We ran HSE06 hybrid DFT on Ba2Cl2O2Pd (space group I4/mmm) and found that its E_f is -2.1 eV atom⁻¹.